YCoTeSe in P3m1 by PET-OMat-S (machine-learned potential) (remark: doubtful: it relaxed to a cell whose proportions differ from the given one's by over 8%) -> formation enthalpy -0.84 eV per atom
Pt2PdNiSi4 in Pm by MACE-MPA-0 (machine-learned potential) -> wavenumber of the lowest-lying optical phonon at the Brillouin zone centre (negative if imaginary) 56.84 1/cm
TiBr₂, nanosheet, uniaxial ε = +2.4% along the shortest lattice translation by PBEsol -> total energy per atom referenced to zero strain 4.104 meV atom⁻¹, uniaxial stress (tension positive) 1.649 N/m
PtPdSi in F-43m by PBEsol (remark: without LO-TO splitting) -> highest-frequency Γ mode without LO–TO splitting 333 1/cm
CoPd₃Ge₂Si₂ in Pm by optB88-vdW -> average DOS within approximately ±0.2 eV of the Fermi level 0.317 states/eV per atom
ZrTaTi₂Ge₂Si₆ in C2 by PBEsol -> cell volume per atom 14.9 Å³/atom
SrAg₄Bi₂ in R-3m by SevenNet-l3i5 (machine-learned potential) (remark: without LO-TO splitting) -> highest-frequency Γ mode without LO–TO splitting 113 1/cm
Mg2CdWO6 in Imm2 by r²SCAN -> average electron effective mass 0.57 m_e